compound	space group	system	theory	remark	principal ¹¹⁹Sn hyperfine coupling constant of smallest magnitude [MHz]	principal ¹¹⁹Sn hyperfine coupling constant of intermediate magnitude [MHz]	principal ¹¹⁹Sn hyperfine coupling constant of largest magnitude [MHz]
rutile SnO2	P42/mnm	Pd on Sn's site, charge +1, spin 1/2, about C2v symmetry, nucleus: Sn with 6 O at 2.02 to 2.27 Å, 2.27 Å from the atom with the most spin, mean of 2 alike	hybrid DFT (HSE06)	the isotropic part lacks core polarization	60.5	65.1	75.4